* Hg2PbCdSe4 (space group P3m1), periodic 1/1 multilayer: DFT (PBEsol) (remark: doubtful: the gap is so narrow that the bands may be inverted) hole effective mass (harmonic mean over directions) 0.184 mₑ
* Ga2Al2AsP2Sb (space group Pm): DFT (PBEsol) (remark: doubtful: the gap is so narrow that the bands may be inverted) hole effective mass (harmonic mean over directions) 0.179 mₑ
* PtPdCs4C4 (space group P-3m1), periodic 1/1 multilayer: DFT-LDA (remark: doubtful) hole effective mass (harmonic mean over directions) 0.489 mₑ
* 4H-zinc monosulfide: DFT (PBEsol) hole effective mass (harmonic mean over directions) 0.390 mₑ; vs experiment: ZnS (phase not stated): hole mass = 0.58 m_e (300 K, zincblende and wurtzite not distinguished)
* MoWSe2S2 (space group P-6m2), periodic 2/2 multilayer: GFN1-xTB (tight binding) (remark: doubtful: it relaxed to a cell whose proportions differ from the given one's by over 8%) hole effective mass (harmonic mean over directions) 1.087 mₑ, Voigt–Reuss–Hill shear modulus 33.08 GPa, Young's modulus E in the Hill approximation 82.78 GPa, C11 166.1 GPa, C12 30.84 GPa, C13 10.70 GPa
* Sn2Ge2SSe3 (space group Pm), 2 + 2 superlattice: GLLB-SC hole effective mass (harmonic mean over directions) 0.342 mₑ
* AlGaIn2P4 (space group Pmm2): DFT-LDA hole effective mass (harmonic mean over directions) 0.206 mₑ
* SnGeSeTe (space group Pmc21): rev-vdW-DF2 hole effective mass (harmonic mean over directions) 0.304 mₑ
* Zn4S3Se (space group Cm): DFT (PBE) hole effective mass (harmonic mean over directions) 0.344 mₑ
* GaAlLa2O6 (space group P4/mmm), periodic 1/1 multilayer: DFT (PBE) (remark: doubtful) hole effective mass (harmonic mean over directions) 0.985 mₑ
* SiSe2 (space group I-42d): DFT (PBEsol) (remark: doubtful) hole effective mass (harmonic mean over directions) 0.468 mₑ
* trigonal lithium metaniobate: r2SCAN meta-GGA (remark: doubtful) hole effective mass (harmonic mean over directions) 1.931 mₑ